Computed values

## hexagonal DyCuPb [P63mc, no. 186], holes in the valence band
HSE06 results
thermopower at 600 K for a doping level of 1e+18 cm⁻³: -20 μV/K
thermopower at 600 K for a doping level of 1e+19 cm⁻³: -20 μV/K
thermopower at 600 K for a doping level of 1e+20 cm⁻³: -19 μV/K
thermopower at 600 K for a doping level of 1e+21 cm⁻³: 5 μV/K

## triclinic C20H12FeN8Pd [P-1, no. 2], electrons as charge carriers
HSE06+SOC results
remark: The electrons are so heavy that they may hop rather than move in bands, which the calculation assumes
thermopower at 600 K for a doping level of 1e+18 cm⁻³: -735 μV/K
thermopower at 600 K for a doping level of 1e+19 cm⁻³: -536 μV/K
thermopower at 600 K for a doping level of 1e+20 cm⁻³: -336 μV/K
thermopower at 600 K for a doping level of 1e+21 cm⁻³: -120 μV/K